Computed values

RbZr₂As₃O₁₂ [#167]; DD-RSH-CAM with spin-orbit coupling; calculated E_gap 8.91 eV
VTi₁₅Bi₁₆O₅₆ [#2]; HSE06; calculated E_gap 2.82 eV
In₅Bi₃S₁₂ [#2]; HSE06; calculated E_gap 2.13 eV
matlockite-type PrOCl; DD-RSH-CAM (remark: 4f levels left out); calculated E_gap 7.09 eV
BaMnGaF7 [C2/c]; r2SCAN; calculated E_gap 3.37 eV
AlSbO4 [Cmmm]; evGW0; calculated E_gap 5.02 eV
AlAgLi₂ [#216]; r2SCAN; calculated E_gap 0.00 eV
ordered Hf₀.₀₆₂₅Ti₀.₉₃₇₅S₂ [#166]; r2SCANh; calculated E_gap 0.33 eV